Computed values

At the DFT (PBEsol) level, the band of the Ta-O stretch of OH bonded to Ta (the lower in wavenumber of 2 such; one mode per cell) at the reacting site before the step Ta-O-H* + HfCl4 → Ta-O-HfCl3* + HCl (earlier: TaCl5 binds at O-H and loses Cl as HCl, then H2O replaces the grafted group's Cl with OH, releasing HCl (four times)) on low-cristobalite SiO2(101) (single-silanol coverage: 4.9 nm⁻²) (cell area 1.6 nm²) (remark: not checked against measurements) shows an absolute IR intensity A per cell (E-field perpendicular to the surface) of 10 km/mol.